TiAl7 (space group Fm-3m, No. 225), biaxially strained by +2% in the (001) plane | r2SCAN | density of electronic states g(E) within roughly 0.2 eV on either side of the Fermi level: 0.607 states/eV per atom | E(ε) − E(0): 5.966 meV/atom | mean biaxial stress (tension positive): 2.862 GPa
Y4PSe2Te (space group P2/m) | PBEsol | density of electronic states g(E) within roughly 0.2 eV on either side of the Fermi level: 0.379 states/eV per atom